Calculated properties

Formula, Symmetry, Case, Theory, Remark, Result
monoclinic gallium sesquioxide, -, "point defect Ti_Ga, on the 4i site with 6 O neighbours at a mean 2.00 Å", r2SCAN with HSE06 band edges, a further charge may be stable; this method missed its lab check, highest stable charge 1 e; lowest stable charge 0.00 e
cubic lanthanum sesquioxide, Ia-3, "point defect Bi_La, on the 8a site with 6 O neighbours at a mean 2.45 Å", hybrid DFT (HSE06), -, highest stable charge 2 e; lowest stable charge -2 e
wurtzite beryllium monoxide, -, point defect H_i, DD-RSH-CAM, this method missed its lab check, highest stable charge 1 e; lowest stable charge -1 e
β-carborundum, -, point defect Gd_Si, hybrid DFT (HSE06), a further charge may be stable; not checked against measurements, highest stable charge 1 e; lowest stable charge -1 e
zinc-blende boron monophosphide, -, point defect Fe_i, r2SCAN with HSE06 band edges, a lower state may be missing, highest stable charge 1 e; lowest stable charge 0.00 e
ordered Sc0.125Al0.875N, Cm, "point defect Mg_Al, an ordered alloy, on the 2a site with 4 N neighbours at a mean 1.91 Å", r2SCAN with HSE06 band edges, a further charge may be stable; this method missed its lab check, highest stable charge 0.00 e; lowest stable charge -1 e
HfZrO4, Cmmm, Cr on Hf's site, r2SCAN with HSE06 band edges, this method missed its lab check, highest stable charge 2 e
tetragonal magnesium difluoride, -, point defect O_i, r2SCAN with HSE06 band edges, a lower state may be missing; a charge may not be stable; the carriers may be the host's own, highest stable charge 2 e
cristobalite-like germanium(IV) selenide, I-42d, point defect Ta_Ge, r2SCAN+rVV10 with HSE06 band edges, this method missed its lab check, highest stable charge 1 e; lowest stable charge -2 e
rhombohedral BaTiO3, R3m, interstitial As, r2SCAN with HSE06 band edges, a lower state may be missing, highest stable charge 5 e; lowest stable charge -1 e
2H-tungsten(IV) selenide, -, point defect Sc_W, hybrid DFT (HSE06), not checked against measurements, highest stable charge 0.00 e
CuAu-ordered Ga0.5Al0.5As, P-4m2, "point defect O_As, an ordered alloy", r2SCAN with HSE06 band edges, this method missed its lab check, highest stable charge 1 e; lowest stable charge -1 e
tungstenite (tungsten(IV) sulfide), P6_3/mmc, point defect Au_i, r2SCAN+rVV10 with HSE06 band edges, a lower state may be missing, highest stable charge 1 e; lowest stable charge -1 e
C40 moly disilicide, -, point defect Cr_i, DD-RSH-CAM, a lower state may be missing; this method missed its lab check, highest stable charge 0.00 e
cubic diamond (carbon), -, erbium substitutional, hybrid DFT (HSE06), a charge may not be stable; not checked against measurements, highest stable charge 2 e
beta-Si3N4, P63/m, Pt on Si's site, hybrid DFT (HSE06), -, highest stable charge 1 e; lowest stable charge -4 e
monoclinic HfO2, P21/c, "P on O's site, on the 4e site with 3 Hf + 1 O neighbours at a mean 2.19 Å", hybrid DFT (HSE06), a further charge may be stable; not checked against measurements, highest stable charge 5 e; lowest stable charge -1 e
elemental silicon-I, -, vanadium interstitial, DD-RSH-CAM, a lower state may be missing; a further charge may be stable; this method missed its lab check, highest stable charge 2 e; lowest stable charge 0.00 e
zinc-blende gallium monoarsenide, -, point defect B_i, DD-RSH-CAM, a lower state may be missing; this method missed its lab check, highest stable charge 1 e; lowest stable charge -1 e
ordered In0.125Al0.875N, Cm, "point defect Cr_In, an ordered alloy", DD-RSH-CAM, this method missed its lab check, highest stable charge 1 e; lowest stable charge -1 e
zinc-blende gallium monophosphide, -, point defect Ru_Ga, r2SCAN with HSE06 band edges, -, highest stable charge 1 e
quartz-type germanium(IV) oxide, -, point defect C_i, hybrid DFT (HSE06), a further charge may be stable; a lower state may be missing; this method missed its lab check, highest stable charge 4 e; lowest stable charge 0.00 e
rhombohedral aluminium trifluoride, -, point defect Mo_Al, r2SCAN with HSE06 band edges, the carriers may be the host's own; a charge may not be stable, highest stable charge 3 e
rhombohedral diantimony tritelluride, -, point defect Si_Sb, r2SCAN+rVV10 with HSE06 band edges, this method missed its lab check, highest stable charge 0.00 e; lowest stable charge -1 e